{"compound": "beta-strontium carbodiimide", "system": "at a pressure of 4 GPa", "method": "rev-vdW-DF2", "orientationally averaged effective hole mass (harmonic average) [mₑ]": 0.805}
{"compound": "monoclinic HgMg2I6", "space_group": "C2/m", "method": "hybrid DFT (HSE06)", "remark": "doubtful", "orientationally averaged effective hole mass (harmonic average) [mₑ]": 1.728}
{"compound": "triclinic BaCl4", "space_group": "P-1", "method": "DFT (r2SCAN)", "remark": "doubtful", "orientationally averaged effective hole mass (harmonic average) [mₑ]": 2.603}
{"compound": "monoclinic SnHfSe3S", "space_group": "Cm", "method": "HSE06+D3(BJ)", "orientationally averaged effective hole mass (harmonic average) [mₑ]": 0.330, "HfSnS4–HfSnSe4 mixing energy (P3m1 endmembers as reference) [meV atom⁻¹]": 4.981}
{"compound": "rhombohedral Ga2CaP2O7", "space_group": "R32", "method": "DFT (r2SCAN)", "orientationally averaged effective hole mass (harmonic average) [mₑ]": 1.837}
{"compound": "monoclinic Al6SbAs5", "space_group": "Cm", "method": "TASK", "orientationally averaged effective hole mass (harmonic average) [mₑ]": 0.196}
{"compound": "InAl2GaO6", "space_group": "Cm", "method": "DFT (PBEsol)", "orientationally averaged effective hole mass (harmonic average) [mₑ]": 2.636, "modulus of rigidity (Hill average) [GPa]": 67.51, "polycrystalline Young's modulus (Hill) [GPa]": 177.6, "frequency of the highest optical mode at Γ in the computed cell [1/cm]": 744.6, "InAl3O6–InGa3O6 mixing energy (Cm endmembers as reference) [meV atom⁻¹]": 4.504, "ν_VRH": 0.316}
{"compound": "tetragonal PtBa2Se", "space_group": "P4/mmm", "method": "TM", "orientationally averaged effective hole mass (harmonic average) [mₑ]": 0.317}
{"compound": "Cs2TiBr4Cl2", "space_group": "I4/mmm", "method": "r2SCAN+rVV10", "remark": "doubtful", "orientationally averaged effective hole mass (harmonic average) [mₑ]": 1.088}
{"compound": "ZrAuAl", "space_group": "F-43m", "method": "mTASK", "orientationally averaged effective hole mass (harmonic average) [mₑ]": 0.325}
{"compound": "K2AgSbO4", "space_group": "I-4", "method": "PBEsol+D3", "remark": "doubtful", "orientationally averaged effective hole mass (harmonic average) [mₑ]": 9.310}
{"compound": "SrMgAsBr", "space_group": "P4/nmm", "method": "GLLB-SC", "orientationally averaged effective hole mass (harmonic average) [mₑ]": 1.161}
{"compound": "cubic CaGa2O4 (monocalcium gallate)", "space_group": "Fd-3m", "method": "DFT (r2SCAN)", "orientationally averaged effective hole mass (harmonic average) [mₑ]": 3.493}
{"compound": "monoclinic PbBeS2", "space_group": "C2/m", "method": "DFT (PBEsol)", "remark": "doubtful: the gap is so narrow that the bands may be inverted", "orientationally averaged effective hole mass (harmonic average) [mₑ]": 0.402}
{"compound": "tetragonal GaAlAg2S4", "space_group": "I-4", "method": "DFT (r2SCAN)", "orientationally averaged effective hole mass (harmonic average) [mₑ]": 0.758, "frequency of the highest optical mode at Γ in the computed cell [1/cm]": 433.2, "AgGaS2–AgAlS2 mixing energy (I-42d endmembers as reference) [meV atom⁻¹]": 1.268}
{"compound": "triclinic GaHg2CuSe2S2", "space_group": "P1", "method": "MVS", "orientationally averaged effective hole mass (harmonic average) [mₑ]": 0.356}
{"compound": "cubic AuCa2P", "space_group": "Fm-3m", "method": "DFT (LDA)", "remark": "doubtful: the gap is so narrow that the bands may be inverted", "orientationally averaged effective hole mass (harmonic average) [mₑ]": 0.064}
{"compound": "Cs2MgPbSe4", "space_group": "I-42m", "method": "DFT (PBEsol)", "orientationally averaged effective hole mass (harmonic average) [mₑ]": 0.551, "modulus of rigidity (Hill average) [GPa]": 10.29, "polycrystalline Young's modulus (Hill) [GPa]": 26.37, "elastic stiffness c11 [GPa]": 36.04, "elastic stiffness c12 [GPa]": 9.35}
{"compound": "MgY2O4", "space_group": "Imma", "method": "DFT (r2SCAN)", "remark": "doubtful", "orientationally averaged effective hole mass (harmonic average) [mₑ]": 2.067}
{"compound": "triclinic InAlY2Cl8", "space_group": "P-1", "method": "v2-sregTM", "orientationally averaged effective hole mass (harmonic average) [mₑ]": 1.567}
{"compound": "orthorhombic ordered GeSe0.25Te0.75", "space_group": "Cmmm", "method": "HLE17", "remark": "doubtful", "orientationally averaged effective hole mass (harmonic average) [mₑ]": 0.057}
{"compound": "monoclinic SnCdLi2Se2Te2", "space_group": "C2", "method": "DFT (PBEsol)", "orientationally averaged effective hole mass (harmonic average) [mₑ]": 0.401, "modulus of rigidity (Hill average) [GPa]": 11.39, "polycrystalline Young's modulus (Hill) [GPa]": 30.43, "ν_VRH": 0.336, "polycrystalline P-wave velocity [km s⁻¹]": 3.101}
{"compound": "Cd4ZnSeTe4", "space_group": "I-4m2", "method": "PBEsol+D3(BJ)", "orientationally averaged effective hole mass (harmonic average) [mₑ]": 0.151}
{"compound": "Cs2AuBr", "space_group": "R-3m", "method": "vdW-DF2", "remark": "doubtful", "orientationally averaged effective hole mass (harmonic average) [mₑ]": 3.142}
{"compound": "monoclinic SnHgAg2S2Te2", "space_group": "C2", "method": "hybrid DFT (HSE06)", "orientationally averaged effective hole mass (harmonic average) [mₑ]": 0.208}
{"compound": "monoclinic ordered AlP0.5As0.5", "space_group": "P21/m", "method": "GAM", "orientationally averaged effective hole mass (harmonic average) [mₑ]": 0.227, "modulus of rigidity (Hill average) [GPa]": 43.13, "polycrystalline Young's modulus (Hill) [GPa]": 105.9, "ν_VRH": 0.228, "Vickers hardness (empirical model) [GPa]": 6.513}
{"compound": "tetragonal SrLiAs", "space_group": "P4/nmm", "method": "DFT (r2SCAN)", "remark": "doubtful", "orientationally averaged effective hole mass (harmonic average) [mₑ]": 0.343}
{"compound": "cubic NbAlPb2O6", "space_group": "Fm-3m", "method": "r2SCAN+rVV10", "orientationally averaged effective hole mass (harmonic average) [mₑ]": 0.446}
{"compound": "orthorhombic Tl4Hg2Cl3F", "space_group": "C222", "method": "DFT (PBEsol)", "orientationally averaged effective hole mass (harmonic average) [mₑ]": 1.645, "frequency of the highest optical mode at Γ in the computed cell [1/cm]": 198.3}
{"compound": "SrCd2As2O8", "space_group": "R-3", "method": "r2SCAN+D3(BJ)", "remark": "doubtful", "orientationally averaged effective hole mass (harmonic average) [mₑ]": 3.925}
{"compound": "rhombohedral CdLiTeI", "space_group": "R3m", "method": "DFT (PBEsol)", "orientationally averaged effective hole mass (harmonic average) [mₑ]": 0.271, "modulus of rigidity (Hill average) [GPa]": 8.53, "polycrystalline Young's modulus (Hill) [GPa]": 22.93, "elastic stiffness c11 [GPa]": 44.82, "elastic stiffness c12 [GPa]": 22.56}
{"compound": "Ag2Bi2O2SSe", "space_group": "P4mm", "method": "BEEF-vdW", "remark": "doubtful", "orientationally averaged effective hole mass (harmonic average) [mₑ]": 0.534}